DFT results

When SiF₃CH₃* dissociation into SiF₂CH₃* and F* on the Si-terminated C49-TiSi₂(021) surface (a < c < b) is calculated with RPBE//rev-vdW-DF2 (remark: not checked against measurements), the energy change of the surface reaction, each species adsorbed on its own is 0.14 eV. When the gas-phase dissociative ionization e⁻ + SiMe(OH) → SiMe + OH⁺ + 2 e⁻ is calculated with PBE0-D3(BJ)//ωB97X-D3(BJ) (remark: not checked against measurements), the thermodynamic energy threshold E_thr at 0 K is 18.01 eV. We ran r²SCAN on an O atom (bonded to 1 In and 3 Zn; 3.88 Å from the defect) at an O vacancy (charge +2; the missing O was bonded to 1 In, 1 Ga and 1 Zn; nearest metals In at 2.2 Å, Ga at 2.4 Å, Zn at 2.7 Å, Zn at 2.8 Å and In at 3.2 Å) in amorphous InGaZnO4 (remark: such values missed their lab check; a learned potential made the glass) and found that its NQCC C_Q for ¹⁷O is -1.27 MHz and its electric-field-gradient (EFG) asymmetry η is 0.65. When NbNiP [Pnma] (r2SCAN structure, axes b < a < c) is calculated with HSE06 + Boltzmann transport with a constant mean free path (remark: not checked against measurements), the three-axis average of the transverse orbital MR at a field-mean free path product of 100 T nm is 7.8 %, the three-axis average of the transverse orbital MR at a field-mean free path product of 1000 T nm is 210 %, the longitudinal orbital MR (three-axis average, field × mean free path = 100 T nm) is 4.2 % and the longitudinal orbital MR (three-axis average, field × mean free path = 1000 T nm) is 42 %. When the gas-phase reaction Ba(hfac)2 + H2O → Ba(OH)(hfac) + Hhfac (hfac: hexafluoroacetylacetonato) is calculated with r2SCAN-D4//PBE0-D3(BJ) (remark: not checked against measurements), the enthalpy change of the reaction at 298 K is 128.4 kJ/mol. When a surface Cu atom (bonded to H and 9 Cu; level with the adsorbate-free surface's top heavy atom; one of 3 alike) beside reacted SiH3(NiPr2) (split into C6H16NSi (on Cu) and H (on Cu)) on clean Cu(111) (coverage 1.14 per nm²) is calculated with RPBE ΔSCF on r2SCAN+rVV10 geometries (remark: its lab check passed, but had no case like this; other products may be lower), the binding energy E_b of the copper 2p3/2 level with respect to the Fermi energy after calibration to one experimental line is 932.71 eV and the XPS chemical shift of Cu 2p3/2 from the substrate component is -0.10 eV. We ran B2GP-PLYP-D3(BJ)//ωB97X-D3(BJ) on gas-phase negative ion formation via e⁻ + TiClBr₃ → TiBr₃ + Cl⁻ (remark: not checked against measurements) and found that its thermodynamic energy threshold E_thr at 0 K is 0.62 eV. When the gallium vacancy (V_Ga) in zincblende GaP [F-43m] (charge -1, spin 1, about C3v symmetry, nucleus: Ga with 4 P at 2.33 to 2.39 Å, 4.44 Å from the atom with the most spin, mean of 3 alike) is calculated with HSE (remark: rough, as it's sensitive to the k-mesh; the isotropic part lacks core polarization), the ⁶⁹Ga isotropic hyperfine coupling is 5.29 MHz and the anisotropic part (A∥ − a_iso)/2 of the ⁶⁹Ga hyperfine interaction is 1.00 MHz.